crystal & space group & case & functional & EA [eV] \\
\hline
monoclinic Al3BNP3 & Cm & (010) surface, t_film = 5.2 Å & PBEsol & 5.12 \\
PbBrI & Pnma & (100) surface, 8.7 Å film & HSEsol & 3.09 \\